First-principles data

Formula  Symmetry  Method  Formation energy [eV/atom]
Ag4FeIr3(SO4)8  C2/m  r²SCAN  -1.15
Na3Li3Sb2  #115  r2SCAN+rVV10  -0.64
Sc12Co2OsSnSi2  Immm  r²SCAN  -0.52
NH4SmI4  #13  r²SCAN  -0.93
CrV2Te3  Cmcm  r2SCAN+rVV10  -0.51
Fe6AlGe  Pmmn  r²SCAN  -0.10
monoclinic barium bismuthate  #12  r2SCAN+rVV10  -2.07
tritin tetroxide (Sn3O4)  #135  HSEsol  -1.47
Ba4P2S  #122  r²SCAN  -1.61
Ca8Zn2Zr3O16  C2/m  r²SCAN  -3.04
Cs2RbGaO3  #12  r²SCAN  -1.70
BeGaPSe  #160  HSE06+D3  -0.66